Computed values

| formula | space group | theory | remark | mixing enthalpy with respect to Pnma LaPdZn and Pnma LaPdSn [meV per atom] |
|---|---|---|---|---|
| La$_2$Pd$_2$ZnSn | Pmc2$_1$ | rev-vdW-DF2 | doubtful: it includes the strain energy of another functional's geometry | 19.50 |